Zr3Cu4Zn2 (P-3m1) by r²SCAN → 400–700 nm absorption cross section per volume of a sphere in water in the small-particle limit 16 μm²/μm³, 700–1350 nm absorption cross section per volume of a sphere in water in the small-particle limit 5.0 μm²/μm³
YPd4Sn3 (Pm) by r²SCAN → 400–700 nm absorption cross section per volume of a sphere in water in the small-particle limit 21 μm²/μm³, 700–1350 nm absorption cross section per volume of a sphere in water in the small-particle limit 4.5 μm²/μm³
InZr4Si (P4/mcc) by r²SCAN → 400–700 nm absorption cross section per volume of a sphere in water in the small-particle limit 18 μm²/μm³, 700–1350 nm absorption cross section per volume of a sphere in water in the small-particle limit 5.4 μm²/μm³
BaMgIn2Ga (I-4m2) by r²SCAN → 400–700 nm absorption cross section per volume of a sphere in water in the small-particle limit 14 μm²/μm³, 700–1350 nm absorption cross section per volume of a sphere in water in the small-particle limit 5.1 μm²/μm³
LaAg2In3 (Immm) by r²SCAN → 400–700 nm absorption cross section per volume of a sphere in water in the small-particle limit 17 μm²/μm³, 700–1350 nm absorption cross section per volume of a sphere in water in the small-particle limit 3.5 μm²/μm³
RhCo4S8 (C2/m) by r²SCAN → 400–700 nm absorption cross section per volume of a sphere in water in the small-particle limit 15 μm²/μm³, 700–1350 nm absorption cross section per volume of a sphere in water in the small-particle limit 5.4 μm²/μm³
Ga3PtBa (Cmcm) by r²SCAN → 400–700 nm absorption cross section per volume of a sphere in water in the small-particle limit 21 μm²/μm³, 700–1350 nm absorption cross section per volume of a sphere in water in the small-particle limit 5.0 μm²/μm³
BiPt2Te (P-3m1) by r2SCAN+rVV10 → 400–700 nm absorption cross section per volume of a sphere in water in the small-particle limit 15 μm²/μm³, 700–1350 nm absorption cross section per volume of a sphere in water in the small-particle limit 3.6 μm²/μm³
FeVZr (Imma) by r²SCAN → 400–700 nm absorption cross section per volume of a sphere in water in the small-particle limit 12 μm²/μm³, 700–1350 nm absorption cross section per volume of a sphere in water in the small-particle limit 3.4 μm²/μm³
Sr2Zn12Al5 (R-3m) by r²SCAN → 400–700 nm absorption cross section per volume of a sphere in water in the small-particle limit 7.5 μm²/μm³, 700–1350 nm absorption cross section per volume of a sphere in water in the small-particle limit 2.4 μm²/μm³
AgSr2As (Amm2) by r2SCAN+rVV10 → 400–700 nm absorption cross section per volume of a sphere in water in the small-particle limit 14 μm²/μm³, 700–1350 nm absorption cross section per volume of a sphere in water in the small-particle limit 4.9 μm²/μm³
Co2SrSi (R-3m) by r²SCAN → 400–700 nm absorption cross section per volume of a sphere in water in the small-particle limit 20 μm²/μm³, 700–1350 nm absorption cross section per volume of a sphere in water in the small-particle limit 6.0 μm²/μm³
GaLa2Se (Cmcm) by r2SCAN+rVV10 → 400–700 nm absorption cross section per volume of a sphere in water in the small-particle limit 24 μm²/μm³, 700–1350 nm absorption cross section per volume of a sphere in water in the small-particle limit 9.7 μm²/μm³
Mg2NbIr5B2 (P4/mbm) by r²SCAN → 400–700 nm absorption cross section per volume of a sphere in water in the small-particle limit 10 μm²/μm³, 700–1350 nm absorption cross section per volume of a sphere in water in the small-particle limit 4.2 μm²/μm³
Ag2CuPd (Pmma) by r²SCAN → 400–700 nm absorption cross section per volume of a sphere in water in the small-particle limit 24 μm²/μm³, 700–1350 nm absorption cross section per volume of a sphere in water in the small-particle limit 4.8 μm²/μm³
Zn3PtHf4 (Pmm2) by r²SCAN → 400–700 nm absorption cross section per volume of a sphere in water in the small-particle limit 21 μm²/μm³, 700–1350 nm absorption cross section per volume of a sphere in water in the small-particle limit 5.6 μm²/μm³
BaPdRuO6 (P312) by r²SCAN → 400–700 nm absorption cross section per volume of a sphere in water in the small-particle limit 13 μm²/μm³, 700–1350 nm absorption cross section per volume of a sphere in water in the small-particle limit 2.9 μm²/μm³
Zr2PbO2 (I4/mmm) by r²SCAN → 400–700 nm absorption cross section per volume of a sphere in water in the small-particle limit 11 μm²/μm³, 700–1350 nm absorption cross section per volume of a sphere in water in the small-particle limit 9.6 μm²/μm³
GaTiY2N (P4/mmm) by r²SCAN → 400–700 nm absorption cross section per volume of a sphere in water in the small-particle limit 15 μm²/μm³, 700–1350 nm absorption cross section per volume of a sphere in water in the small-particle limit 4.1 μm²/μm³
AuSrGe (P6_3/mmc) by r²SCAN → 400–700 nm absorption cross section per volume of a sphere in water in the small-particle limit 32 μm²/μm³, 700–1350 nm absorption cross section per volume of a sphere in water in the small-particle limit 6.1 μm²/μm³
Pd15Y4Sb (P4/mmm) by r²SCAN → 400–700 nm absorption cross section per volume of a sphere in water in the small-particle limit 10 μm²/μm³, 700–1350 nm absorption cross section per volume of a sphere in water in the small-particle limit 5.8 μm²/μm³
Zn2AuLa (Cmcm) by r²SCAN → 400–700 nm absorption cross section per volume of a sphere in water in the small-particle limit 19 μm²/μm³, 700–1350 nm absorption cross section per volume of a sphere in water in the small-particle limit 5.6 μm²/μm³
NiBaSb2 (Cmcm) by r2SCAN+rVV10 → 400–700 nm absorption cross section per volume of a sphere in water in the small-particle limit 20 μm²/μm³, 700–1350 nm absorption cross section per volume of a sphere in water in the small-particle limit 7.6 μm²/μm³
AlAu8 (I4/mmm) by r²SCAN → 400–700 nm absorption cross section per volume of a sphere in water in the small-particle limit 30 μm²/μm³, 700–1350 nm absorption cross section per volume of a sphere in water in the small-particle limit 1.4 μm²/μm³
BiPd14Mg (P4/mmm) by r²SCAN → 400–700 nm absorption cross section per volume of a sphere in water in the small-particle limit 17 μm²/μm³, 700–1350 nm absorption cross section per volume of a sphere in water in the small-particle limit 3.7 μm²/μm³
Zn2Ir3La3 (Cmcm) by r²SCAN → 400–700 nm absorption cross section per volume of a sphere in water in the small-particle limit 13 μm²/μm³, 700–1350 nm absorption cross section per volume of a sphere in water in the small-particle limit 5.0 μm²/μm³
AlCu3Te4 (P-43m) by r²SCAN → 400–700 nm absorption cross section per volume of a sphere in water in the small-particle limit 5.6 μm²/μm³, 700–1350 nm absorption cross section per volume of a sphere in water in the small-particle limit 29 μm²/μm³
Sn2IrY (Cmcm) by r²SCAN → 400–700 nm absorption cross section per volume of a sphere in water in the small-particle limit 14 μm²/μm³, 700–1350 nm absorption cross section per volume of a sphere in water in the small-particle limit 4.7 μm²/μm³
Zn2PtZr (F-43m) by r²SCAN → 400–700 nm absorption cross section per volume of a sphere in water in the small-particle limit 13 μm²/μm³, 700–1350 nm absorption cross section per volume of a sphere in water in the small-particle limit 2.9 μm²/μm³
RuIrGe2 (Pmc21) by r²SCAN → 400–700 nm absorption cross section per volume of a sphere in water in the small-particle limit 9.3 μm²/μm³, 700–1350 nm absorption cross section per volume of a sphere in water in the small-particle limit 4.3 μm²/μm³
Al3Ni2La2 (C2/m) by r²SCAN → 400–700 nm absorption cross section per volume of a sphere in water in the small-particle limit 17 μm²/μm³, 700–1350 nm absorption cross section per volume of a sphere in water in the small-particle limit 6.0 μm²/μm³
LaAu11Sn (C2/m) by r²SCAN → 400–700 nm absorption cross section per volume of a sphere in water in the small-particle limit 22 μm²/μm³, 700–1350 nm absorption cross section per volume of a sphere in water in the small-particle limit 3.5 μm²/μm³